formula; symmetry; case; functional; remark; surface energy σ [J/m²]
YNi4Sn (010) surface; Cmmm; spin-unpolarized; r2SCAN meta-GGA; -; 1.5
La6Hf10SnSe6S20 (001) surface; C2/m; -; r2SCAN meta-GGA; -; 0.1
Pt2AlGe (10-1) surface; P2_1/c; -; DFT (PBEsol); -; 1.4
KSc4O2N3 (0001) surface; R-3m; -; r2SCAN+rVV10; may be polar; 2.2
Ag3AsO4 (silver arsenate); I-42m; (112) surface plane; r2SCAN meta-GGA; -; 0.5
YPt2Cu7Au3 (011) surface; Imm2; alt. termination; r2SCAN meta-GGA; -; 1.4
FeV3N4 (10-10) surface; P6_3/mmc; -; r2SCAN meta-GGA; -; 2.7
Hf5In2B8 (0001) surface; P-6m2; -; r2SCAN meta-GGA; -; 0.4
Rb2GdScO4 (110) surface; P2/m; -; r2SCAN+rVV10; -; 0.8
Cu2MgI4 (001) surface; I-42m; -; r2SCAN+rVV10; -; 0.3
ZnBe2N2 (0001) surface; P-3m1; -; r2SCAN meta-GGA; -; 1.1
GdCd7Zn8GeTe7Se8 (01-18) surface; R3m; -; r2SCAN+rVV10; -; 0.5
TlSnNb2S4; P-3m1; (0001) surface; r2SCAN+rVV10; -; 0.2
Cd2Nb2O7 (cadmium pyroniobate); Ima2; (011) surface plane; r2SCAN meta-GGA; may be polar; 1.4
Li53N18H (10-10) surface; P3m1; -; r2SCAN meta-GGA; -; 0.6
Sn5GeO12; Pmmm; (130) surface; r2SCAN+rVV10; -; 1.6
Ba2Sr6Hf2Sn2O14SeS (100) surface; C2; -; r2SCAN meta-GGA; -; 1.2
CoCuAl2 (110) surface; Fm-3m; -; r2SCAN meta-GGA; -; 1.5
Tl6Si2O7 (12-30) surface; P-3; -; r2SCAN meta-GGA; -; 0.2
TbYSb2; P-3m1; (10-10) surface; r2SCAN+rVV10; -; 1.0
NaLaTi2O6 (sodium lanthanum titanate); Pmn2_1; (012) surface plane; r2SCAN meta-GGA; -; 1.2
CuCr2O7 (copper dichromate); C2/c; (11-2) surface plane; r2SCAN+U+rVV10; -; 0.4
Er2CoSbI2 (01-13) surface; P3m1; spin-unpolarized; r2SCAN+rVV10; may be polar; 0.7
GaNbSi2N4 (0001) surface; P-6m2; -; r2SCAN meta-GGA; -; 0.3
ordered CaTe0.25S0.75 (31-1) surface; C2/m; -; r2SCAN+rVV10; -; 0.5
PrGaO3; Pnma; (112) surface; r2SCAN meta-GGA; -; 1.3
AlSi2C2N; Cmc21; (130) surface; r2SCAN meta-GGA; -; 2.5
Ba2InAs2F (110) surface; P4_2/mcm; -; r2SCAN+rVV10; -; 0.7
Ga7BN8 (010) surface; Cm; -; r2SCAN meta-GGA; -; 2.3
Lu2Mg2Ga2HfGeO12; Ibca; (101) surface; r2SCAN meta-GGA; -; 1.6
Bi2ThO4Te; P4/mmm; (102) surface; r2SCAN+rVV10; -; 0.7
Zr16Si4C5N15 (10-10) surface; P3m1; -; r2SCAN meta-GGA; -; 2.3